DFT results

## Mg$_{3}$V$_{2}$O$_{8}$ (Cmce)
G₀W₀@r2SCAN results
least direct gap by G0W0 from r2SCAN: 5.87 eV
excess of the least direct gap over the band gap by G0W0 from r2SCAN: 0.00 eV
measured: optical gap 3.85 eV (fundamental absorption boundary, optical absorption)

## Ca16Si3Sb2Te7 (P1), start: r²SCAN
G₀W₀@r2SCAN results
least direct gap by G0W0 from r2SCAN: 2.06 eV
excess of the least direct gap over the band gap by G0W0 from r2SCAN: 0.19 eV